Computed values

hybrid DFT (HSE06) gives BaAu2SnSb (space group I-4m2, #119) (remark: doubtful: it includes the strain energy of another functional's geometry) an E_form of -0.6 eV per atom. DFT (PBEsol) gives La3YSi4 (space group Amm2, #38) an incompressibility of 76 GPa. HSE12s gives C49 TiSi2(110) surface (13.6 Å thick layer) a calculated electronic band gap of 0.0 eV. As measured, bulk TiSi2 (C49, Cmcm) has a band gap of 0 eV (metallic, no gap). DFT (r2SCAN) gives neutral H in an interstitial position in Zr2In (space group P63/mmc, #194) (simulation box of 36 atoms) a mean density of states in a window of roughly ±0.4 eV centred on EF of 0.911 states/eV per atom. DFT (r2SCAN) gives a neutral O vacancy (5-fold site) in Ca5Bi3O12 (space group P-62m, #189) (simulation box of 40 atoms) a mean density of states in a window of roughly ±0.4 eV centred on EF of 0.076 states/eV per atom. DFT (r2SCAN) predicts that AuAg2In(100) surface (space group I4/mmm, #139) (8.2 Å thick layer) has a mean nearest-neighbour (NN) spacing of 2.889 Å, a z_max − z_min of the slab's atomic positions of 6.665 Å and a smallest interatomic separation of 2.825 Å. hybrid DFT (HSE06) gives TaAuZn2 (space group Cmmm, #65) a calculated electronic band gap of 0.0 eV. DFT (r2SCAN) predicts that a Mn atom occupying a Ta lattice site in TiTaRuCo (space group Pmmm, #47) (1 of 8 replaced) has a substitution energy E_sub of -0.2 eV. DFT (PBEsol) gives a neutral S-on-Se antisite (next to 1 Pt and 2 Sn) in a sheet of SnPtS2Se2 (36-atom cell, from the pure elements) a formation energy E_f of -0.2 eV. HSE12 predicts that Cd3S2Se(010) surface (space group Fdd2, #43) (12.5 Å thick layer) has an ionization potential (IP) of 6.7 eV. MACE-MPA-0 (machine-learned potential) gives a Zn atom occupying an Ag lattice site in Ba3UAgS6 (space group R-3c, #167) (1 of 4 replaced) a substitution energy E_sub of 0.1 eV. DFT (PBEsol) gives BaAu2GaSi(100) surface (space group P4/nmm, #129) (4.5 Å thick layer) an E_surf of 0.8 J/m^2. hybrid DFT (HSE06) predicts that a Se atom occupying a Te lattice site (site 1 of 2) in Cu2ZnSiSTe3 (space group Cm, #8) (1 of 12 replaced) has a calculated largest gap near EF of 1.124 eV and a calculated occupied-unoccupied gap of 1.124 eV. LDA+SOC predicts that a Sb atom occupying a Si lattice site (site 2 of 2) in Ti4Pt4GeSi3 (space group I-42m, #121) (1 of 6 replaced) has a substitution energy E_sub of 1.3 eV. DFT (r2SCAN) predicts that ZrTa2Ru4Ga (space group C2/m, #12) has an average distance from Ta to its 8 nearest neighbors of 2.721 Å. DFT (PBEsol) gives Zr4AuGe(101) surface (space group P4/mcc, #124) (4.2 Å thick layer) a mean density of states in a window of roughly ±0.2 eV centred on EF of 1.160 states/eV per atom.